First-principles data

According to ωB97X-D3(BJ), a ligand-exchange intermediate for HfI4(g) + Al(CH3)2Cl(g) → HfClI3(g) + Al(CH3)2I(g) (singlet, with both the old and the new bonds) has a Hf-I distance (bond that the reaction breaks) of 2.82 Å, a Hf-I Mayer bond order (bond that the reaction breaks) of 0.75, a Al-Cl distance (bond that the reaction breaks) of 2.28 Å, a Al-Cl Mayer bond order (bond that the reaction breaks) of 0.63, a Hf-Cl distance (bond that the reaction forms) of 2.58 Å and a Hf-Cl Mayer bond order (bond that the reaction forms) of 0.57. At the ωB97X-D3(BJ) level, the product complex of the gas-phase reaction HfI4 + Si(OCH3)(OSiH3)3 → Hf(OSi(OSiH3)3)I3 + CH3I (singlet; second reactant: a molecular model of a methoxy group; surface modeled: silica) shows a Hf-I distance (bond that the reaction breaks) of 3.00 Å, a Hf-I Mayer bond order (bond that the reaction breaks) of 0.46, a C-O distance (bond that the reaction breaks) of 3.25 Å, a C-O Mayer bond order (bond that the reaction breaks) of 0.00, a Hf-O distance (bond that the reaction forms) of 2.00 Å and a Hf-O Mayer bond order (bond that the reaction forms) of 0.95. At the ωB97X-D3(BJ) level, the gas-phase reaction HfI4 + SiH(OSiH3)3 → Hf(Si(OSiH3)3)I3 + HI (second reactant: a molecular model of a hydride; surface modeled: silica) shows a Hf-I distance (reacting bond in the first reactant) of 2.64 Å, a Hf-I Mayer bond order (reacting bond in the first reactant) of 1.26, a Hirshfeld charge on the Hf in the first reactant of 0.39 e, a H-Si distance (reacting bond in the second reactant) of 1.47 Å and a H-Si Mayer bond order (reacting bond in the second reactant) of 0.97. According to ωB97X-D3(BJ), the HfI4 + Si2H6 → HfHI3 + SiH3SiH2I ligand-exchange transition state in the gas phase (singlet path) has a Hf-I distance (breaking bond) of 2.84 Å, a Hf-I Mayer bond order (breaking bond) of 0.66, a Si-H distance (breaking bond) of 1.65 Å, a Si-H Mayer bond order (breaking bond) of 0.45, a Hf-H distance (forming bond) of 1.96 Å and a Hf-H Mayer bond order (forming bond) of 0.41. At the ωB97X-D3(BJ) level, the gas-phase reaction HfI4 + Si(NH2)3 → HfI3 + SiI(NH2)3 (second reactant: a molecular model of a K centre, which is a threefold Si with an unpaired electron; surface modeled: silicon nitride) shows a Hf-I distance (reacting bond in the first reactant) of 2.64 Å, a Hf-I Mayer bond order (reacting bond in the first reactant) of 1.26 and a Hirshfeld charge on the Hf in the first reactant of 0.39 e. According to ωB97X-D3(BJ), the gas-phase reaction HfI4 + SiH3OSiOSiH3 → Hf(SiI(OSiH3)2)I3 (second reactant: a molecular model of a twofold Si, which is a silylene; surface modeled: silica) (remark: the new group bends back onto the metal, which a surface may not allow; the bond is only partly broken in the product) has a Hf-I distance (broken bond, in the product) of 2.89 Å, a Hf-I Mayer bond order (broken bond, in the product) of 0.66, a Hf-Si distance (new bond in the product) of 2.64 Å, a Hf-Si Mayer bond order (new bond in the product) of 0.84, a Si-I distance (new bond in the product) of 2.69 Å and a Si-I Mayer bond order (new bond in the product) of 0.60. According to ωB97X-D3(BJ), the activated complex in the gas-phase reaction between HfI4 and HOSiH2OSiH2OH yielding Hf(OSiH2OSiH2OH)I3 and HI (singlet path; second reactant: a molecular model of a pair of neighbouring silanols; surface modeled: silica) (remark: another of the model's groups binds in the highest saddle, which may lie too low) has a Hf-I distance (breaking bond) of 3.04 Å, a Hf-I Mayer bond order (breaking bond) of 0.51, a H-O distance (breaking bond) of 1.49 Å, a H-O Mayer bond order (breaking bond) of 0.16, a Hf-O distance (forming bond) of 2.05 Å and a Hf-O Mayer bond order (forming bond) of 0.76. According to ωB97X-D3(BJ), the reactant complex of the gas-phase reaction HfI4 + cyclo[OSiH2OSiH2] → Hf(OSiH2OSiH2I)I3 (singlet; second reactant: a molecular model of a siloxane ring of two Si; surface modeled: silica) has a Hf-I distance (bond that the reaction breaks) of 2.72 Å, a Hf-I Mayer bond order (bond that the reaction breaks) of 1.00, a Si-O distance (bond that the reaction breaks) of 1.73 Å, a Si-O Mayer bond order (bond that the reaction breaks) of 0.81, a Hf-O distance (bond that the reaction forms) of 2.18 Å and a Hf-O Mayer bond order (bond that the reaction forms) of 0.42. At the ωB97X-D3(BJ) level, the gas-phase TS for HfI4 + Si(OCH3)(OSiH3)3 → Hf(OSi(OSiH3)3)I3 + CH3I (singlet path; second reactant: a molecular model of a methoxy group; surface modeled: silica) (remark: another of the model's groups binds in the highest saddle, which may lie too low) shows a Hf-I distance (breaking bond) of 2.87 Å, a Hf-I Mayer bond order (breaking bond) of 0.71, a C-O distance (breaking bond) of 2.20 Å, a C-O Mayer bond order (breaking bond) of 0.21, a Hf-O distance (forming bond) of 2.09 Å and a Hf-O Mayer bond order (forming bond) of 0.65. According to ωB97X-D3(BJ), gaseous HfI(NMe2)2⁻ (singlet, anion of: bis(dimethylamido)iodohafnium) has a Hf-I distance of 2.776 Å, a Hf-N distance (center to ligand) of 2.056 Å, a smallest I-Hf-N angle of 123 degrees, a largest I-Hf-N angle of 132 degrees and a N-Hf-N angle of 104 degrees. At the PBE0-D3(BJ) level, gaseous HfI4 shows a Hf-I distance (centre to ligand) of 2.661 Å, an intrinsic atomic orbital charge on the central Hf of 0.80 e and a Bader charge on the central Hf of 2.05 e. According to ωB97X-D3(BJ), the pre-reaction complex in the gas-phase reaction of HfI4 with B(OH)(OSiH3)2 to give Hf(OB(OSiH3)2)I3 and HI (singlet; second reactant: a molecular model of boron's hydroxyl; surface modeled: silica) has a Hf-I distance (bond that the reaction breaks) of 2.80 Å, a Hf-I Mayer bond order (bond that the reaction breaks) of 1.01, a H-O distance (bond that the reaction breaks) of 0.97 Å, a H-O Mayer bond order (bond that the reaction breaks) of 0.88, a Hf-O distance (bond that the reaction forms) of 2.36 Å and a Hf-O Mayer bond order (bond that the reaction forms) of 0.28. At the ωB97X-D3(BJ) level, the transition state of the gas-phase protolysis HfI4 + CH3OH → Hf(CH3O)I3 + HI (singlet path) shows a Hf-I distance (breaking bond) of 3.10 Å, a Hf-I Mayer bond order (breaking bond) of 0.40, a H-O distance (breaking bond) of 1.49 Å, a H-O Mayer bond order (breaking bond) of 0.16, a Hf-O distance (forming bond) of 1.98 Å and a Hf-O Mayer bond order (forming bond) of 0.88. According to ωB97X-D3(BJ), the pre-reactive complex in the gas-phase reaction of HfI4 with SiH(NH2)3 to give HfHI3 and SiI(NH2)3 (singlet; second reactant: a molecular model of a hydride on nitride; surface modeled: silicon nitride) has a Hf-I distance (bond that the reaction breaks) of 2.75 Å, a Hf-I Mayer bond order (bond that the reaction breaks) of 1.01, a Si-H distance (bond that the reaction breaks) of 1.52 Å, a Si-H Mayer bond order (bond that the reaction breaks) of 0.75, a Hf-H distance (bond that the reaction forms) of 2.25 Å and a Hf-H Mayer bond order (bond that the reaction forms) of 0.22.